Calculated properties

[hybrid DFT (HSE06)] Ga7BAs4Sb4 (P1), neutral antisite As on the Sb sublattice (As_Sb) (site 2 of 4), 32-atom supercell, elemental reference states (remark: doubtful: it includes the strain energy of another functional's geometry): E_form = -0.37 eV
[MACE-MPA-0 (machine-learned potential)] Co2RhIrZr4 (Amm2): ΔH_f = -0.53 eV atom⁻¹
[MS-PBEl] (010)-oriented Cr3V4 surface (Cm), 7.2-Å-thick slab: average DOS within approximately ±0.2 eV of the Fermi level = 1.143 states/eV per atom
[vdW-DF3-opt2] (010)-oriented ZnNiRh4 surface (C2/m), 15.7-Å-thick slab: E_surf = 2.79 J m⁻²
[r2SCAN+D3(BJ)] (11-20)-oriented CuMgAs surface (P3m1), 8.2-Å-thick slab: electron affinity χ = 3.78 eV
[DFT-PBEsol] LaCu2GaSn (P4/nmm), (100) surface, 8.7 Å film (remark: doubtful: the cells may differ in a second way, such as a distortion that only some of them made, so their differences needn't come from the stated change): electron work function = 4.05 eV
[DFT-PBEsol] Cu4Ni4Ca3 (I-42m), Fe-on-Cu substitution (Fe_Cu), 1 of 12 replaced: average DOS within approximately ±0.4 eV of the Fermi level = 0.588 states/eV per atom, spin polarization P close to the Fermi level = -20.12 %, cell spin magnetic moment = 3.856 μ_B, highest spin magnetic moment among all atomic sites = 2.720 μ_B
[r2SCAN+rVV10] CsCl-type AlPd, Cu-on-Al substitution (Cu_Al), 1 of 16 replaced: average DOS within approximately ±0.4 eV of the Fermi level = 0.309 states/eV per atom
[DFT (r2SCAN)] SrAs2Se2S2 (P1): average volume per atom = 28.3 Å^3/atom
[DFT (r2SCAN)] AlNiRu2TiSi (I4mm): mass density = 7.807 g/cm^3, mean distance to the closest neighbouring atom = 2.538 Å, a = 4.252 Å, c-axis length = 17.12 Å, Al–neighbour distance averaged over the 14 closest atoms = 2.725 Å, Si–neighbour distance averaged over the 14 closest atoms = 2.728 Å
[HSEsol] (100)-oriented SnNi2Zr2 surface (P42/mnm), 14.0-Å-thick slab: average DOS within approximately ±0.2 eV of the Fermi level = 0.484 states/eV per atom
[DFT (r2SCAN)] (100)-oriented Ni2PtFe surface (I4/mmm), 7.3-Å-thick slab: electron work function = 4.74 eV
[PET-MAD-S 1.6 (machine-learned potential)] In3S4 (I41/amd), Ga-on-In substitution (Ga_In) (6-fold site), 1 of 12 replaced (remark: doubtful): substitution energy E_sub = -0.48 eV
[DFT (r2SCAN)] (001)-oriented Ga5NiIr6 surface (Immm), 6.4-Å-thick slab (remark: doubtful): E_surf = 1.59 J m⁻²
[DFT-PBEsol] PtSr2H4 (I4/mmm): calculated largest spacing between adjacent energy levels near the Fermi level = 1.107 eV, calculated energy gap between occupied and unoccupied states = 1.107 eV
[hybrid DFT (HSE06)] (110)-oriented Fr2Se surface (Fm-3m), 6.0-Å-thick slab: calculated minimum direct energy gap = 1.929 eV
[DFT-PBEsol] CuAg3Ba4 (Pmm2), neutral antisite Ag on the Cu sublattice (Ag_Cu), supercell size: 32 atoms: average DOS within approximately ±0.4 eV of the Fermi level = 0.749 states/eV per atom
[DFT (r2SCAN)] (100)-oriented ZnCu2Y surface (Pnma), 10.2-Å-thick slab: electron work function = 4.18 eV
[AM05] InSc2YN4 (Cmmm), Cd-on-In substitution (Cd_In), 1 of 6 replaced: calculated largest spacing between adjacent energy levels near the Fermi level = 0.403 eV, calculated energy gap between occupied and unoccupied states = 0.000 eV
[r2SCAN+D3(BJ)-ATM] Zn6Au6Ca (C2/m), Ag-on-Zn substitution (Ag_Zn) (site 2 of 2), 1 of 12 replaced (remark: doubtful: it includes the strain energy of another functional's geometry): substitution energy E_sub = 0.49 eV
[DFT (r2SCAN)] Zn5STe4 (Cm), Sb-on-Zn substitution (Sb_Zn) (next to 4 Te), 1 of 25 replaced: a = 7.294 Å, b = 21.42 Å, c-axis length = 4.231 Å, average of the 4 shortest interatomic distances from the doping site = 3.031 Å, volume change per atom = 1.555 %
[HISS] MgBiS2Br, (100) film, about 13 Å thick (on the ordered crystal's own axes), with La for the outermost Bi: calculated minimum direct energy gap = 2.414 eV
[r2SCAN+SOC] Ti8CN4 (P-4m2): average DOS within approximately ±0.4 eV of the Fermi level = 0.516 states/eV per atom
[hybrid DFT (HSE06)] RhCu5 (R32), neutral Cu vacancy (next to 10 Cu and 2 Rh), 24-atom cell: average DOS within approximately ±0.4 eV of the Fermi level = 0.308 states/eV per atom